Calculated properties

DFT-PBE predicts that a two-dimensional structure of SnSb2S2Te2 (strained +1% along both in-plane axes) has a strain energy of 1.196 meV/atom and an average in-plane stress (tensile positive) of 0.954 N/m.
DFT (r2SCAN) gives TaW6 in C2/m (-3.6% biaxial strain in the (001) plane) a strain energy of 76.67 meV/atom and a mean in-plane stress σ_∥ (positive = tensile) of -21.86 GPa.
r²SCAN+D3(BJ) predicts that Bi3SbSTe5 in P1, No. 1 (sheared by +1.5% between the [010] and [100] axes) has a strain energy of 0.575 meV/atom and a shear stress of 0.373 GPa.
DFT-PBE gives the magnesium scandium aluminum oxide MgScAlO4 in R3m, No. 160 (uniaxially strained by -0.8% along [11-20]) a strain energy of 0.436 meV/atom and a σ (uniaxial, tension positive) of -1.570 GPa.
PET-OMat-S+D3(BJ) (machine-learned potential) predicts that 19H-SiC (under biaxial strain of +1% in the (10-10) plane) has a strain energy of 3.451 meV/atom and a mean in-plane stress σ_∥ (positive = tensile) of 5.322 GPa.
optB88-vdW predicts that the potassium strontium lanthanum oxide K2Sr3La2O7 in Immm, No. 71 (uniaxially strained by +2.4% along [100]) has a strain energy of 4.028 meV/atom and a σ (uniaxial, tension positive) of 2.839 GPa.
PET-OMat-S (machine-learned potential) gives the potassium silver sulfide K5AgS3 in P-62m, No. 189 (under biaxial strain of +1% in the (0001) plane) a strain energy of 1.124 meV/atom and a mean in-plane stress σ_∥ (positive = tensile) of 0.506 GPa.
PET-MAD-S 1.6 (machine-learned potential) gives Sr4RhSbO8 in C2/m, No. 12 (uniaxially strained by +2.25% along [010]) a strain energy of 4.991 meV/atom and a σ (uniaxial, tension positive) of 4.798 GPa.